- interstitial B at the Σ7 (321)[-111] symmetric tilt grain boundary in CsCl-type RuAl, 1.0 solutes per nm² of boundary: RPBE (remark: not checked against measurements) segregation energy from the same sort of site in bulk RuAl (negative if bound) at the most stable site -1.31 eV